| Compound | Space group | System | Theory | Remark | Result |
|---|---|---|---|---|---|
| SiH$_{2}$N(CH$_{3}$)$_{2}$(ads) → SiHN(CH$_{3}$)$_{2}$(ads) + H(ads) on the W(110) surface | - | - | rev-vdW-DF2 | this method missed its lab check | E$_{a}$ from the adsorbed reactant 0.14 eV |
| amorphous SiO$_{2}$ with 4.1 OH per 100 Å² of surface | - | (cyclopentadienyl)trimethoxohafnium adsorbed on a full inhibitor layer of acetic acid (bound by AcOH + OH* → C2H3O2* + H2O; 3.4 per nm²), less one molecule per cell,, 1.45 nm² supercell | rev-vdW-DF2//r2SCAN+rVV10 | not checked against measurements; one patch of a glass that a learned potential made; the slab has a lower form | molecular ΔE$_{ads}$ (negative for binding) -0.90 eV |
| perovskite-type SrHfO$_{3}$ in which calcium replaces 4 of the strontium atoms in 8 formula units | - | one quasi-random cell, stress-free, space group Pm | DFT (PBEsol) | not checked against measurements | min. optical phonon freq. at Γ (40 atoms/cell, no NAC) 62 cm⁻¹; highest optic-mode wavenumber at the Brillouin-zone centre (cell of 40 atoms, LO–TO splitting omitted) 800 cm⁻¹ |
| reaction (Cp)* → CHCHCHCHCH* on Co/Si-terminated CoSi(100) | - | - | RPBE//rev-vdW-DF2 | not checked against measurements | reaction energy E$_{rxn}$, non-interacting separate adsorbates 0.38 eV |
| SiCl$_{2}$I/PtSi(011), Si-terminated, axes b < a < c | - | - | rev-vdW-DF2 | this method missed its lab check | formation energy (gas-phase reference states: HCl, SiH$_{4}$, HI, H$_{2}$) -3.48 eV |
| Ga$_{2}$O$_{3}$ in the amorphous state | - | O atom (neighbours Ga at 1.86 Å (which has 4 O), Ga at 1.87 Å (3 O), Ga at 1.95 Å (5 O); 2.95 Å from the defect) at an O vacancy (charge +1; the missing O was bonded to 3 Ga; nearest metals Ga at 1.7 Å, Ga at 2.5 Å, Ga at 2.6 Å, Ga at 3.6 Å and Ga at 3.6 Å) | HSE06 on r2SCAN geometries | not checked against measurements; a learned potential made the glass; this form is never the stable one in HSE06 | contact hyperfine parameter for O-17 -75.8 MHz; smallest-magnitude principal value of the ¹⁷O hyperfine tensor -67.1 MHz; ¹⁷O hyperfine coupling A$_{yy}$ (intermediate-magnitude principal value) -67.3 MHz; principal ¹⁷O hyperfine coupling constant of largest magnitude -92.9 MHz |
| monoclinic O$_{2}$Zr | P2$_{1}$/c, No. 14 | defect pair of a missing O atom and a H interstitial, charge 0, at a 3-fold site of O, C1 symmetry, local vibrational mode: the 2nd highest of 2 | r2SCAN meta-GGA | the H fills the vacancy | ν$_{harm}$ 1103 cm⁻¹ |
| Ta2N | P-31m | interstitial F, most stable site, F next to 4 Ta and 3 N | r2SCAN meta-GGA | - | energy quantum of the softest of the three localised fluorine vibrations with the host held fixed 50 meV; intermediate ħω of the three localized F modes in a rigid host lattice 55 meV; highest of the three localised-mode energies of fluorine (frozen host) 81 meV |
| polar Pca2_1 Hf$_{0.5}$Zr$_{0.5}$O$_{2}$(001) slab between the (110) faces of two molybdenum electrodes shorted together | - | bcc Mo strained to fit an ordered-alloy film of 8 cation layers, sharp interfaces, single domain, P defined relative to cubic fluorite, top-electrode interface with 100% La substitution in the outermost cation layer and 1/2 O removed per substituent, poled toward the top electrode | RPBE on r2SCAN+rVV10 geometries | the same calculation in HSE06 missed its lab check | conduction-band offset from the electrode Fermi level (P away from the interface) 1.40 eV; Schottky barrier for electrons Φ$_{Bn}$ (P toward the contact) 1.34 eV; Schottky barrier for holes Φ$_{Bp}$ (P away from the contact) 2.74 eV; hole Schottky barrier height with polarization pointing toward the interface 2.79 eV |
| amorphous WO$_{3}$ with 4.1 × 10¹⁴ OH/cm² (model of W native oxide) | - | reaction O-H* + MoO2Cl2 → O-MoO2Cl* + HCl at a full inhibitor layer of ethanol (bound by EtOH + OH* → C2H5O* + H2O; 3.4 per nm²), 1.46 nm² supercell | ωB97M-V//r2SCAN+rVV10 | not checked against measurements; one patch of a glass that a learned potential made | transition-state energy referenced to the reactants at infinite separation 0.35 eV; activation barrier from the adsorbed state 1.15 eV; inhibitor-induced shift in transition-state energy (inhibited minus uninhibited surface, each at its best site) 0.55 eV; energy change of reaction from isolated reactants to adsorbed products -0.08 eV; reaction energy from the separated reactants to the separated products 0.21 eV |
| amorphous Ta$_{2}$O$_{5}$ with 4.7 OH per 100 Å² of surface | - | MoO2Cl2 adsorbed on a full inhibitor layer of acetic acid (bound by AcOH + OH* → C2H3O2* + H2O; 3.9 per nm²), 1.27 nm² supercell | optB88-vdW//r2SCAN+rVV10 | not checked against measurements; one patch of a glass that a learned potential made; the slab has a lower form | molecular ΔE$_{ads}$ (negative for binding) -1.29 eV |
| amorphous In-Ga-Zn oxide (In:Ga:Zn = 2:1:1) | - | Ga atom (bonded to 4 O; 3.64 Å from the defect) at an O vacancy holding two H (charge +2; as one H on metal and a hydroxyl; the missing O was bonded to 3 In and 1 Zn; nearest metals Zn at 1.8 Å, In at 2.1 Å, In at 2.4 Å, In at 2.4 Å and Ga at 3.8 Å) | HSE06 on r2SCAN geometries | such values missed their lab check; a learned potential made the glass | ⁷¹Ga NMR quadrupolar coupling parameter C_Q -13.0 MHz |
| Ir(MeCp)(chd) adsorbed on Ir(111) precovered with 1.2 (MeCp) per nm² | - | 1.61 nm² cell, chd: 1,3-cyclohexadiene | RPBE//rev-vdW-DF2 | the same calculation in rev-vdW-DF2 missed its lab check on clean surfaces | E$_{ads}$ (negative if bound) 0.41 eV |
| amorphous InGaZnO$_{4}$ with a low mass density of 4.75 g cm⁻³ | - | O atom (of a hydroxyl; neighbours Zn at 1.90 Å (which has 4 O), In at 2.12 Å (5 O); H at 0.992 Å; 0.99 Å from the defect) at interstitial H (charge -1; as a hydroxyl; nearest metals Zn at 2.5 Å, In at 2.7 Å, In at 2.7 Å, Ga at 2.9 Å and Ga at 3.6 Å) | HSE06 ΔSCF on r2SCAN geometries | a learned potential made the glass; it may ionize in a larger cell; metals trap two of the electrons, and in HSE06 such forms are almost never as stable as charge +1; without the cell's charged background, about 0.2 eV higher per unit of positive charge | oxygen 1s core-level binding energy minus its mean value in the film without defects 0.60 eV |
| gaseous POBr2 | - | name: dibromooxophosphorus | binary-encounter-Bethe (BEB) theory on Hartree-Fock orbitals with an ωB97M-V threshold | not checked against measurements | total electron ionization (EI) cross-section maximum 11.1 Å²; position of the maximum in the electron ionisation cross-section 72 eV |
| gas-phase reaction Ga(OEt)3 + H2O → Ga(OH)(OEt)2 + EtOH | - | - | ωB97M-V//PBE0-D3(BJ) | not checked against measurements; the saddle lies below the separated products; the reactants first form a complex; the barrier from the reactants' complex may be much higher | enthalpy of activation at 298 K (one step, relative to separated reactants) -36.1 kJ/mol; apparent Gibbs free energy barrier of the single step at 298 K and 1 bar, relative to infinitely separated reactants 9 kJ/mol; apparent Gibbs free energy barrier of the single step at 500 K and 1 bar, relative to infinitely separated reactants 40 kJ/mol; apparent Gibbs free energy barrier of the single step at 700 K and 1 bar, relative to infinitely separated reactants 71 kJ/mol |
| the gas-phase dissociative ionization e⁻ + ScCl3(OMe2) → ScCl3⁺ + Me2O + 2 e⁻ | - | - | B2GP-PLYP-D3(BJ)//ωB97X-D3(BJ) | not checked against measurements | 0 K thermochemical limit for the reaction 12.54 eV |
| gas-phase reaction SbF3 + NH3 → SbF2(NH2) + HF | - | - | ωB97M(2)//PBE0-D3(BJ) | not checked against measurements | ΔH$_{rxn}$ at 298 K 59.4 kJ/mol |
| CH$_{3}$C(CH$_{2}$)C(CH$_{2}$)(CH$_{3}$)O(ads) on Ru(10-11) | - | - | optB88-vdW//rev-vdW-DF2 | the same calculation in rev-vdW-DF2 missed its lab check | ΔE$_{f}$ (vs. CH$_{4}$(g), H$_{2}$O(g), H$_{2}$(g)) 3.52 eV |
| the reaction CH2C(N)CHO* → CH2C(N)CO* + H* on Cu(111) | - | - | rev-vdW-DF2 | this method missed its lab check | E$_{a}$ from the adsorbed reactant 1.25 eV |
| amorphous In-Ga-Zn oxide (In:Ga:Zn = 5:1:6) | - | In atom (bonded to 5 O at 2.12 to 2.18 Å), defect-free, quenched sample 3 | HSE06 on r2SCAN geometries | such values missed their lab check, which had only other elements; a learned potential made the glass | C_Q(¹¹⁵In) -174 MHz |
| dissociative electron attachment to gas-phase Ta(OH)$_{2}$ producing Ta(OH)⁻ and OH | - | - | ωB97M-V//ωB97X-D3(BJ) | not checked against measurements; a ground state's spin is unsure | 0 K thermochemical limit for the reaction 5.43 eV |
| amorphous Al2O3 with 7.2 OH per nm² | - | reaction O-H* + MoCl5 → O-MoCl4* + HCl at a full inhibitor layer of 1,2,4-triazole (bound by triazole + OH* → C2H2N3* + H2O; 2.7 per nm²), less one molecule per cell,, 1.11 nm² cell | r2SCAN+rVV10 | one patch of a glass that a learned potential made; the slab has a lower form | reacting H–Cl bond distance at the saddle point 1.63 angstrom; reacting Mo–O bond distance at the saddle point 1.88 angstrom; reacting O–H bond distance at the saddle point 1.12 angstrom; reacting Mo–Cl bond distance at the saddle point 3.10 angstrom |
| silylation channel of the gas-phase TiBr$_{4}$ + SiH$_{2}$Cl$_{2}$ reaction leading to Ti(SiHCl$_{2}$)Br$_{3}$ + HBr | - | - | ωB97X-D3(BJ) | - | entropy of reaction at 298 K and 1 bar -0.7 J/(mol K); ΣZPE(products) − ΣZPE(reactants) -7.0 kJ/mol |